Computed values

Br6 Cu1 K1 Te1 (space group C2, #5) was studied in r2SCAN+rVV10 shifted to the HSE06 gap, where its computed onset above band gap equals 0.03 eV, its onset of direct absorption at 10 per μm equals 2.39 eV, its direct absorption at 589 nm equals 0.00 per μm and its efficiency of an ideal solar cell 0.5 μm thick by direct absorption equals 16.7 %.
Within r2SCAN+rVV10 shifted to the HSE06 gap, K2 Pb1 Se4 U1 (space group P2/m, #10) is found to have a computed onset above band gap of 0.41 eV, an onset of direct absorption at 10 per μm of 2.87 eV, a direct absorption at 589 nm of 0.00 per μm and an efficiency of an ideal solar cell 0.5 μm thick by direct absorption of 10.7 %.
Within r2SCAN shifted to the HSE06 gap, Na3NpO4(O2) (space group P21/c) is found to have a computed onset above band gap of 0.12 eV, an onset of direct absorption at 10 per μm of 3.51 eV, a direct absorption at 589 nm of 0.00 per μm and an efficiency of an ideal solar cell 0.5 μm thick by direct absorption of 7.8 %.
Within r2SCAN shifted to the HSE06 gap, ordered RuAs1.5P0.5 (space group Pm, #6) is found to have a computed onset above band gap of 0.70 eV, an onset of direct absorption at 10 per μm of 1.92 eV, a direct absorption at 589 nm of 22 per μm and an efficiency of an ideal solar cell 0.5 μm thick by direct absorption of 13.5 %.
Ba2 In1 S5 Y1 (space group Cmc21, #36) was studied in r2SCAN+rVV10 shifted to the HSE06 gap, where its computed onset above band gap equals 0.12 eV, its onset of direct absorption at 10 per μm equals 3.91 eV, its direct absorption at 589 nm equals 0.00 per μm and its efficiency of an ideal solar cell 0.5 μm thick by direct absorption equals 6.6 %.
ordered Cs0.5Rb0.5RuO4 (space group C2/m, #12) was studied in r2SCAN shifted to the HSE06 gap, where its computed onset above band gap equals 0.00 eV, its onset of direct absorption at 10 per μm equals 1.58 eV, its direct absorption at 589 nm equals 3.8 per μm and its efficiency of an ideal solar cell 0.5 μm thick by direct absorption equals 22.3 %.
Co1 Mn4 O8 (space group R-3m, #166) was studied in r2SCAN+U shifted to the HSE06 gap, where its computed onset above band gap equals 0.27 eV, its onset of direct absorption at 10 per μm equals 2.76 eV, its direct absorption at 589 nm equals 0.00 per μm and its efficiency of an ideal solar cell 0.5 μm thick by direct absorption equals 12.9 %.
Within r2SCAN shifted to the HSE06 gap, Np2N2Se (space group P-3m1) is found to have a computed onset above band gap of 0.26 eV, an onset of direct absorption at 10 per μm of 2.10 eV, a direct absorption at 589 nm of 12 per μm and an efficiency of an ideal solar cell 0.5 μm thick by direct absorption of 22.3 %.